Simulation summary

formula & space group & system & observed & method & remark & result \\
\hline
tetragonal intermetallic V2Fe & I4/mmm & - & - & PET-OMat-S (machine-learned potential) & - & E_f -0.15 eV per atom \\
double perovskite LiLa2TaO6 & - & - & - & r2SCAN+D3(BJ)-ATM & without LO-TO splitting & highest phonon wavenumber at q = 0 (without LO–TO splitting) 743 1/cm \\
orthorhombic intermetallic TaIr & Pnma & - & - & HSE06 & doubtful: it relaxed to a cell whose proportions differ from the given one's by over 8% & density of states N(E) averaged over approximately E_F ± 0.2 eV 0.191 states/eV per atom \\
Sc3TiN4 & P2/c & on the lattice of Sc3CrN4 & - & PBEsol+DMFT & - & max. long-lived d moment (PM state) 0.063 μB; maximum equal-time d-shell moment 1.345 μB; quasiparticle mass renormalisation 1.071 \\
monoclinic intermetallic TiMo4 & C2/m & - & - & TM & - & density of states N(E) averaged over approximately E_F ± 0.2 eV 0.622 states/eV per atom \\
Cr4N & Pm-3m & - & - & RPA@PBEsol & doubtful: it includes the strain energy of another functional's geometry & E_f -0.08 eV per atom \\
hexagonal intermetallic RuAl5Cu2 & P-6m2 & - & - & r2SCAN & doubtful: it includes the strain energy of another functional's geometry & E_f 0.10 eV per atom \\
tetragonal intermetallic CoNi5Al & I4mm & - & - & r2SCAN & - & magnetic moment per atom 0.65 μB per atom \\
Au5LaS4 & P-1 & - & - & r2SCAN & - & direction-averaged hole mass m_h (harmonic mean) 0.749 m_e \\
orthorhombic In3N2P & Cmc21 & - & - & GW (G₀W₀@r2SCAN) & - & computed minimum vertical band gap 0.693 eV \\
triclinic Al3GaP4S12Se4 & P1 & +0.5% biaxial strain parallel to (001) & - & HSE06 & - & computed bandgap energy 3.12 eV \\
α-MoB2 & P6/mmm & +3% biaxial strain parallel to (11-20) & unstrained MoB2 (hexagonal, P6/mmm): band gap = 0 eV (metallic, no gap) & r2SCAN & - & computed bandgap energy 0.00 eV \\
monoclinic CH7N7O4 & Pc & - & - & HSE06+D3 & doubtful & direction-averaged hole mass m_h (harmonic mean) 4.704 m_e \\
rhombohedral TaSe2 (tantalum selenide) & R-3m & constrained to the TaS2 lattice & - & BEEF-vdW & - & density of states N(E) averaged over approximately E_F ± 0.2 eV 0.497 states/eV per atom \\
cubic ScGaBr6 (scandium gallium bromide) & Fm-3m & - & - & PBEsol & - & mean atomic volume 34.0 Å^3/atom \\
CrRu2Ir6 & C2/m & - & - & LDA & - & density of states N(E) averaged over approximately E_F ± 0.2 eV 0.918 states/eV per atom \\